Computed values

the gas-phase dissociative ionization e⁻ + Ru(C4H6)(CO)2 → Ru(CO)2⁺ + 1,3-C4H6 + 2 e⁻ (ligand: butadiene) was studied in r2SCAN-D4//ωB97X-D3(BJ) (remark: not checked against measurements), where its thermochemical threshold E_th(0 K) equals 10.38 eV.
The band of the bend of OH bonded to three Zn (mixed with the bend of OH bonded to Mo and Zn; the lower in wavenumber of 2 such; one mode per cell) at the reacting site after the step O-H* + MoO2Cl2 → O-MoO2Cl* + HCl on hydroxylated wurtzite ZnO(0001) slab carrying 5.6 bridging OH groups per square nanometer (cell area 1.1 nm²) was studied in rev-vdW-DF2 (remark: not checked against measurements; the slab has an unscreened polarization field; the product may have lower forms), where its IR intensity per cell with the field normal to the surface equals 1.7 km/mol.
A Ga atom (neighbours O at 1.84, 1.87 and 1.87 Å; H at 1.56 Å; nearest metal Zn at 3.14 Å; 1.56 Å from the defect) at an O vacancy holding one H (charge -1; as H on metal; the missing O was bonded to 1 In and 2 Ga; nearest metals Ga at 1.6 Å, In at 2.3 Å, Ga at 2.6 Å, Zn at 3.5 Å and Ga at 3.5 Å) in a-InGaZnO₄ (low density, 5.53 g/cc) was studied in r2SCAN ΔSCF (remark: not checked against measurements; a learned potential made the glass; metals trap two of the electrons, and in HSE06 such forms are almost never as stable as charge +1; includes a lasting rearrangement of the glass; without the cell's charged background, about 0.2 eV higher per unit of positive charge), where its Ga 2p core-level binding energy shift relative to the Ga average in the defect-free film equals 0.05 eV.
Within LAK on r2SCAN geometries, Si₃Ge (space group P-4m2) in which Ga replaces 2.08% of the Si atoms (7.5×10²⁰ cm⁻³) (ordered alloy, periodic array of neutral dopants, site beside 2 Si and 2 Ge, at the undoped r2SCAN lattice, site symmetry mm2, no spin-orbit coupling) (remark: not checked against measurements; another form is close in energy, and other methods may prefer it) is found to have a Fermi velocity relative to that of the undoped band, corrected for supercell zone folding of 0.99, an unfolded-band spectral weight at k_F of 89 %, a relative Ga weight in the band's Fermi-surface states of 5.7 % and a projection of the pristine host band onto the atom the dopant replaces, at the Fermi surface of 1.4 %.
An In atom (bonded to 5 O; 3.88 Å from the defect) at interstitial H (charge -1; as a hydroxyl; nearest metals Zn at 2.4 Å, In at 2.6 Å, In at 2.7 Å, In at 2.7 Å and In at 2.8 Å) in amorphous indium gallium zinc oxide with an atomic ratio of In:Ga:Zn = 5:1:3 was studied in DFT-r2SCAN (remark: such values missed their lab check, which had only other elements; a learned potential made the glass; it may ionize in a larger cell; metals trap two of the electrons, and in HSE06 such forms are almost never as stable as charge +1), where its ¹¹⁵In NMR quadrupolar coupling parameter C_Q equals 172 MHz and its electric field gradient asymmetry parameter equals 0.50.
the activated complex through which SiHCl₃ and Zn(C₂H₅)₂ exchange ligands in the gas phase to form SiHCl₂CH₂CH₃ and Zn(C₂H₅)Cl (singlet PES) was studied in ωB97X-D3(BJ), where its breaking silicon–chlorine bond distance equals 2.11 Å, its breaking-bond Si-Cl MBO equals 0.98, its breaking zinc–carbon bond distance equals 2.11 Å, its breaking-bond Zn-C MBO equals 0.53, its Si···C separation in the nascent bond equals 2.28 Å and its Mayer bond order of the developing silicon–carbon bond equals 0.54.
a single Mo-for-Si substitution in the terminating Si plane of PtSi(011) (unit cell with b < a < c, Mo leaves the site during geometry optimization) was studied in r2SCAN+rVV10 on rescaled rev-vdW-DF2 geometries (remark: the same calculation in rev-vdW-DF2 missed its lab check on pure metals), where its reaction energy ΔE for host + Mo(s) → Mo-substituted host + Si(s) equals 3.08 eV and its ΔE_seg (this site minus the equivalent site at 5.1 Å depth) equals -0.25 eV.
wurtzite AlN co-doped with Zn (6.25% of cation sites) and W (2.08% of cation sites) (0 GPa, Al₄₄Zn₃WN₄₈ quasirandom supercell, single configuration) was studied in DFT-HSE06 (remark: not checked against measurements), where its cell length a equals 3.124 Å and its c-axis length equals 4.990 Å.